We ran rev-vdW-DF2 on the band of the symmetric C-H stretch of CH2 bonded to C and Ru (2 modes per cell) at the reacting site after the step O-H* + Ru(EtCp)(dmpd) → O-Ru(dmpd)* + EtCpH (dmpd = 2,4-dimethylpentadienyl) on α-cristobalite SiO2(101) surface with 4.9 single silanol groups per nm² (slab model with a cell area of 1.6 nm²) (remark: such values missed their lab check in r2SCAN+rVV10; the product may have lower forms) and found that its intensity-weighted ⟨ν̃_harm⟩ is 2987 1/cm.